We ran r²SCAN+rVV10 on Sr2CdIn3 (space group P3m1) and found that its computed band-gap energy is 0.00 eV. We ran G0W0 with spin-orbit coupling on orthorhombic Cd₄Te₃Se (space group Pmm2, No. 25) and found that its computed band-gap energy is 1.39 eV. When LiPbI3 (space group R-3) is calculated with G0W0 with spin-orbit coupling, the computed band-gap energy is 3.41 eV. When hexagonal Ti₄CdN₃ (space group P6₃/mmc, No. 194) is calculated with HSE06, the computed band-gap energy is 0.00 eV. When TlBiO2 (space group C2/c) is calculated with DD-r²SCANH with spin-orbit coupling, the computed band-gap energy is 2.44 eV. When tetragonal lithium calcium germanate (space group I4̄2m, No. 121) is calculated with HSE06, the computed band-gap energy is 6.17 eV. We ran r²SCAN+rVV10 on monoclinic In₂Ba₃P₄ (space group C2/c, No. 15) and found that its computed band-gap energy is 1.48 eV. We ran evGW0 on monoclinic Ti₇Zr₅O₂₄ (space group Pc, No. 7) and found that its computed band-gap energy is 5.43 eV. We ran r²SCAN on cubic scandium fluoride and found that its computed band-gap energy is 6.98 eV. When cubic PtSr₂Te (space group Fm3̄m, No. 225) is calculated with HSE06, the computed band-gap energy is 1.15 eV. We ran HSE06 on monoclinic W₂SmTlO₈ (space group C2/m, No. 12) (remark: 4f levels left out) and found that its computed band-gap energy is 3.70 eV. When Cu2CdGeTe3S (space group Cm) is calculated with HSE06, the computed band-gap energy is 0.74 eV.